Calculated properties

According to r2SCAN+SOC, ordered CaS₀.₇₅Se₀.₂₅ (space group P4/mmm, #123) (under 1.5 GPa pressure) has a mean atomic volume of 23.3 A^3/atom. According to rVV10, VSnS₄ (space group P2/m, #10) has a mean atomic volume of 20.9 A^3/atom. At the HSE06 level, ordered In₀.₂₅Al₀.₇₅Sb₀.₅As₀.₅ (space group Cm, #8) (+0.8% (010) biaxial strain) shows a mean atomic volume of 27.6 A^3/atom. At the HSE06 level, CuHf₃ (space group P4/mmm, #123) shows a mean atomic volume of 19.9 A^3/atom.